We ran r²SCAN0 on ZrSrN₂ in R-3m and found that its computed energy band gap is 2.08 eV.

We ran sX-LDA on ordered Ba₀.₅Sr₀.₅Te in P4/mmm and found that its computed energy band gap is 2.02 eV.